Computed values

rev-vdW-DF2 predicts that the decomposition of HCOOH* into HCOO* and H* over Ru(0001) with MeCp preadsorbed at 1.9 × 10¹⁴ cm⁻² (1.59 nm² cell) (remark: this method missed its lab check on clean surfaces' barriers; any barrier to entering the layer is left out) has an energy of the transition state relative to the gas-phase reactant of -0.58 eV.
r2SCAN+rVV10 predicts that the ligand transfer F* + SiH4 → H* + SiH3F, which hands H to a top Zn atom (originally bonded to 4 F and 1 O) on fluorinated (10-10)-oriented wurtzite ZnO, fluorine areal density 11.9×10¹⁴ cm⁻² (1.34 nm² cell) (remark: not checked against measurements; the surface is metastable, as it has a lower form) has an adsorption energy before reaction (negative if bound) of -0.36 eV, a reaction energy (from the separated reactants to the separated products) of 0.22 eV, a reaction energy (from the separated reactants to the adsorbed products, before desorption) of -0.53 eV, a desorption energy of the gaseous product of 0.75 eV and a reaction energy (from the separated reactants to the separated products, in the surface's lowest form found) of -0.06 eV.
r2SCAN+rVV10 predicts that the reaction AsH3(g) + Cl* → AsH2* + HCl(g) (exchange with a surface group; the molecule's H atom bonds to the surface group's Cl atom, and the rest of the molecule stays on the surface) at a surface Ga atom on otherwise clean GaP(110) (a neighbouring P bears H, 1.25 nm² cell) (remark: not checked against measurements) has an adsorption energy before reaction (negative if bound) of -0.97 eV, a reaction energy (from the separated reactants to the separated products) of 0.83 eV, a reaction energy (from the separated reactants to the adsorbed products, before desorption) of 0.38 eV and a desorption energy of the gaseous product of 0.45 eV.
B3LYP-D4/C-PCM gives the aqueous oxidation of the Ge-Ge bond of GeH3-GeH3 (a cluster model of germanium) by H2O2 with F⁻ (3 further explicit waters, etchant at 1 mol/L, its parts already together, one-step oxidation) (remark: this method missed its lab check; ωB97M-V's barriers for Ge and SiGe are far above those from measured etch rates) a Gibbs energy rise at 25 °C (between the two points that set ωB97M-V's barrier) of 151.5 kJ/mol.
DFT-r2SCAN predicts that C on O's site next to W on Hf's site in HfZrO4 in Pc (polar orthorhombic phase, Hf and Zr in alternate (001) planes, charge 0, on the O site with 2 Hf at 2.04 to 2.13 Å and 1 Zr at 2.17 Å) (remark: such values missed their lab check, which had only other elements) has an initial-state Zr 3d binding-energy shift from the perfect crystal (one atom 2.9 Å from the defect's centre) of -0.20 eV and an initial-state Zr 3d binding-energy shift from the perfect crystal (one atom 3.4 Å from the defect's centre) of 0.16 eV.
PBE0-D3(BJ)//ωB97X-D3(BJ) predicts that the gas-phase abstraction reaction between Sc(N(CH3)2)3 and OH producing Sc(CH3NCH2)(N(CH3)2)2 plus H2O (remark: the same calculation in ωB97M-V missed its lab check on transition metals' reaction enthalpies) has a reaction enthalpy at 298 K of -149.6 kJ/mol.
r2SCAN+rVV10 gives a shorted capacitor of polar (Pca21) Hf0.5Zr0.5O2 (001) on Ti-ended TiN(111) and under Pd(111) (8 cation planes thick, ordered alloy, rock-salt TiN and fcc Pd strained to fit the film, abrupt single-domain model, polarization counted from cubic fluorite, polarized away from the top interface, at the interface that the polarization points away from) (remark: not checked against measurements; the top electrode is strained by up to 5.4%; the film became distorted at an interface) a distance from the film's outermost cations to the electrode's first plane of 2.81 Å, a buckling of the electrode's first plane of 0.09 Å, a Bader charge of the nearer half of the electrode of 0.80 e/nm², a mean Bader charge of the film's outermost O of -1.16 e and a greatest height of the film's O beyond its outermost cations of 1.16 Å.
HSE06 (partly with r2SCAN force constants) + T-matrix and Boltzmann transport predicts that a Ni atom occupying an In lattice site in c-In2O3 (S6-symmetric In site, charge -1, 2 unpaired electrons, no free-carrier scattering, 1e20 defects/cm³) (remark: the same calculation in r2SCAN missed its lab check on dopants that give free carriers; the defect's scattering is probably a little low; leaves out scattering by the defect's spin or reorientation) has a lattice thermal conductivity at 300 K (free paths limited by boundaries to 20 nm) of 3.67 W/(m K), a lattice thermal conductivity at 300 K (free paths limited by boundaries to 100 nm) of 6.04 W/(m K) and a lattice thermal conductivity at 300 K (free paths limited by boundaries to 1000 nm) of 10.0 W/(m K).